compound; symmetry; case; theory; remark; result
IGZO; P2/m; interstitial hydrogen paired with a lithium dopant on a zinc site, Ga and Zn ordered in rows, charge +1, spin 1/2, about C1 symmetry, nucleus: In with 6 O at 2.14 to 2.29 Å and 1 H at 2.41 Å, 4.75 Å from the atom with the most spin; HSE06; -; "quadrupole coupling eQVzz/h of ¹¹⁵In 200 MHz; field-gradient asymmetry η 0.45; net spin on the atom (in its Voronoi cell) 0.000 electrons; net s spin on the atom (in its PAW sphere) -0.001 electrons; net d spin on the atom (in its PAW sphere) 0.001 electrons"
bixbyite indium sesquioxide; Ia-3; vacant indium site, charge -2, spin 1/2, on the In site with 6 O at a mean 2.19 Å, about C1 symmetry, nucleus: In with 6 O at 2.13 to 2.23 Å, 4.71 Å from the atom with the most spin; DD-PBE0 on HSE06 geometries; this charge is never the stable one; "quadrupole coupling eQVzz/h of ¹¹⁵In -100 MHz; net spin on the atom (in its Voronoi cell) 0.000 electrons"